Calculated properties

crystal & symmetry & system & functional & remark & result \\
\hline
unsupported (101) nanosheet comprising 6 cationic layers of t-ZrO$_{2}$ (P42/nmc) & - & indexed on a 3.6 × 3.6 × 5.2 Å cell, bare & r2SCAN on r2SCAN+rVV10 geometries & not checked against measurements & specific surface energy (mean of both faces) 1.24 J/m²; ΔE vs. bulk monoclinic (P21/c) 373.1 meV per cation; E$_{rel}$ of the parent crystal (reference: bulk monoclinic P21/c) 79.8 meV per cation; magnitude of the vacuum-level offset between the two faces 0.00 eV \\
m-HfO$_{2}$ (100) slab in vacuum (P21/c, 6 cation layers) & - & with 2 × (O replaced by 2 F) on each face per 27 Å² cell & r2SCAN on r2SCAN+rVV10 geometries & not checked against measurements & specific surface energy (mean of both faces, relative to the crystal and free HF and H2O at 0 K) -0.97 J/m²; E − E$_{ref}$ (ref.: bulk monoclinic P21/c with isolated HF and H$_{2}$O at 0 K) -274.0 meV per cation; reaction energy ΔE$_{r}$ of the pristine film with HF, releasing H$_{2}$O, per O replaced by 2 F (negative if favourable) -2.490 eV; magnitude of the vacuum-level offset between the two faces 0.00 eV \\
unsupported 10-cation-layer slab model of the rutile (P42/mnm) TiO$_{2}$ (001) surface & - & 2×2 cell, with 4 HCl taken up on each face per 84 Å² cell & r2SCAN+rVV10 & not checked against measurements & specific surface energy (mean of both faces, relative to the crystal and free HCl at 0 K) 0.29 J/m²; E$_{ads}$ per HCl on the clean slab (negative if exothermic) -1.811 eV \\
free-standing (111) slab of nonpolar orthorhombic (Pbcn) Hf$_{0.5}$Zr$_{0.5}$O$_{2}$ with 3 cation layers & - & indexed on a 4.9 × 5.7 × 5.2 Å cell, Hf and Zr in alternate planes, bare & HSE06 on r2SCAN+rVV10 geometries & not checked against measurements; it may have no barrier to the lower form; only metastable & specific surface energy (mean of both faces) 1.27 J/m²; ΔE vs. bulk monoclinic (P21/c) 725.6 meV per cation; magnitude of the vacuum-level offset between the two faces 0.10 eV \\
NiSi (110) & Pnma & outer planes as cut: Si/Ni2/Si/Si at depths of 0.0/0.5/1.0/1.4 Å, axes: 5.2 × 3.4 × 5.6 Å & r2SCAN+rVV10//rev-vdW-DF2 & not checked against measurements & specific surface energy 2.25 J/m² \\